GGA-PBEsol run on Nb2PtAl3 in Cmmm, ε_biax = -1% in the (001) plane finished: density of states within about 0.2 eV of the Fermi level = 0.299 states/eV per atom, energy relative to the unstrained cell = 2.783 meV/atom, mean in-plane stress, positive in tension = -2.995 GPa
optB88-vdW run on SrNi2As2 in I4/mmm, +3% biaxial strain in the (100) plane, other dimensions held finished: density of states within about 0.2 eV of the Fermi level = 0.662 states/eV per atom, energy relative to the unstrained cell = 15.28 meV/atom, mean in-plane stress, positive in tension = 4.193 GPa
HSE run on LaNi2P2 in I4/mmm, on the lattice of ZrNi2P2 finished: density of states within about 0.2 eV of the Fermi level = 0.203 states/eV per atom
LDA run on WTi4C5 in P-6m2 finished: density of states within about 0.2 eV of the Fermi level = 0.449 states/eV per atom